## α-quartz O2Si (No. 154), hydrogen interstitial neighboring an oxygen self-interstitial (H_i–O_i), charge state +1
DFT-r2SCAN results
Bader partial charge q on one silicon atom lying 2.8 Å from the defect center: 3.23 e
Bader partial charge q on one oxygen atom lying 2.9 Å from the defect center: -1.61 e
Bader partial charge q on one silicon atom lying 2.9 Å from the defect center: 3.23 e
average Bader charge of 2 O atoms 3.0 Å from the defect center: -1.62 e
average Bader charge of 2 O atoms 3.1 Å from the defect center: -1.61 e
Bader partial charge q on one silicon atom lying 3.1 Å from the defect center: 3.23 e

## pristine W(110), surface W atom (bonded to H and 10 W, and to C of the adsorbate; level with the adsorbate-free surface's top heavy atom) beside reacted GaEt3 (split into C4H10Ga (on W) and C2H5 (on W)), at a coverage of 0.88/nm²
r²SCAN on r²SCAN+rVV10 geometries results
remark: other products may be lower
Q_Bader of W (ground state): 0.11 e
Bader charge of W with the core hole (hole charge included): -0.47 e

## Sc–I bond in gas-phase ScI
ωB97M-V//ωB97X-D3(BJ) results
remark: not checked against measurements; includes a large, rough spin-orbit shift; a ground state's spin is unsure
energy required to break the bond at T = 0 K: 2.88 eV

## aqueous [Zn(C7H5O2)(H2O)5]⁺, octahedral, singlet, ligand bound by 1 carboxyl O; ligand, in any protonation state: benzoate
B3LYP-D4/C-PCM with no outer waters results
oxygen–hydrogen bond length for the most positive hydrogen: 0.971 Å
zero-point energy: 594.4 kJ mol⁻¹
coordination number of Zn: 6

## T-phase (P42/nmc) Hf0.5Zr0.5O2 (001) film with 6 layers of metal ions and vacuum on both sides, orientation given in the axes of a 3.6 × 3.6 × 5.2 Å cell, Hf planes alternating with Zr planes, 1 NH3 per surface, in-plane cell area 26 Å²
LDA on r²SCAN+rVV10 geometries results
remark: not checked against measurements; the film left that phase as it relaxed, and what it became depends on the search
slab energy in excess of the bulk crystal and free NH3 at 0 K, divided by the total area of both surfaces: 0.510 J/m2
E_rel w.r.t. monoclinic P21/c bulk and NH3(g) at 0 K: 220.4 meV per cation
adsorption energy per NH3 relative to the bare film (negative if favorable): -1.911 eV

## am-InGaZnO4, O atom (bonded to 1 In, 1 Ga and 1 Zn; 2.92 Å from the defect) at an O vacancy (charge 0; the missing O was bonded to 1 In and 3 Zn; nearest metals In at 1.5 Å, Zn at 2.0 Å, Zn at 2.1 Å, Zn at 2.2 Å and Ga at 3.9 Å)
DFT-r2SCAN results
remark: not checked against measurements; a learned potential made the glass; with the core hole its sign may differ
initial-state O 1s binding energy relative to the average for oxygen in the defect-free film: -0.16 eV
initial-state O 1s core-level binding energy shift relative to the same atom in the defect-free structure: 0.19 eV

## isolated Y⁰–Ag⁰ atom pair, lowest electronic state found, interaction energy divided by the bare nuclear Coulomb repulsion
scalar-relativistic r²SCAN results
remark: not checked against measurements
screening function at an interatomic distance of 0.7 Å: 0.0242
screening function at an interatomic distance of 0.8 Å: 0.0165
screening function at an interatomic distance of 0.9 Å: 0.0112
screening function at an interatomic distance of 1 Å: 0.00760
screening function at an interatomic distance of 1.1 Å: 0.00527
screening function at an interatomic distance of 1.2 Å: 0.00369

## Si-doped tetragonal HfO2 (P42/nmc) with 6.25% of the cation sites substituted, εxx = εyy = -3% referred to the polar phase's (111) plane, this phase's own lowest-energy orientation, one SQS realization, Hf30Si2O64
DFT-PBEsol results
remark: not checked against measurements; the tetragonal cell is distorted, and is tetragonal only on average
shortest edge length of the pseudo-cubic unit cell: 5.028 Å
intermediate pseudo-cubic cell parameter: 5.082 Å
long-axis lattice parameter of the pseudocubic cell: 5.218 Å

## layered hexagonal AlN (layers constrained to be planar) co-doped with 4.17% Ca on the cation sublattice and 4.17% O on the anion sublattice, no applied stress, one SQS realization with cell contents Al46Ca2N46O2
r²SCAN+rVV10 results
ECN(Al): 4.6
average first-shell bond length of Al: 1.944 Å
ECN(Ca): 5.0
average first-shell bond length of Ca: 2.195 Å
ECN(N): 4.6
average first-shell bond length of N: 1.950 Å

## orthorhombic Ru2Si (No. 62), ruthenium vacancy (VRu), 4-fold Wyckoff position with site symmetry .m., lowest-energy such configuration found
DFT-r2SCAN results
relaxation volume in a 96-site supercell: -4.4 Å³

## gas-phase reaction Nb(CF3)Cl4 → NbCl4 + CF3
CCSD(T)//PBE0-D3(BJ) results
remark: not checked against measurements
bond dissociation energy at 298 K (as an enthalpy): 144.5 kJ mol⁻¹

## In2O3 (Ia-3) with Hf on 6.25% of the In sites (1.9×10²¹ cm⁻³), periodic array of neutral dopants, site beside 6 O, at the undoped r2SCAN lattice, site symmetry 2, no spin-orbit coupling
TASK on r²SCAN geometries results
remark: not checked against measurements; another form is close in energy, and other methods may prefer it
penetration of the Fermi level into the conduction band of the impurity-free host with as many electrons in a uniform positive background: 1.611 eV

## Ti-substituted Pca2₁ HfO2, 6.25% of cation sites, (111) epitaxial film, biaxial strain of 0%, alloy modelled by one Hf30Ti2O64 SQS, spatially uniform switching via a tetragonal structure
r²SCAN+rVV10 results
remark: the tetragonal structure is distorted
mean anion displacement relative to the cations: 0.568 Å
average effective charge carried by an anion during switching: -1.95 e

## CH3NH(ads) → CH3N(ads) + H(ads) on ε-TaN(10-11) (N termination)
RPBE//rev-vdW-DF2 results
reaction barrier measured from the adsorbed reactant: 0.94 eV

## NaCl-type PSn, after r2SCAN structural relaxation
DFT-HSE06 results
ρ₀λ figure of merit in the constant-mean-free-path approximation: 9.19 ×10⁻¹⁶ Ω m²

## the gas-phase dissociative ionization e⁻ + SnCl4(thf) → SnCl4⁺ + THF + 2 e⁻, thf: tetrahydrofuran
PBE0-D3(BJ)//ωB97X-D3(BJ) results
remark: not checked against measurements
thermodynamic energy threshold E_thr at 0 K: 11.57 eV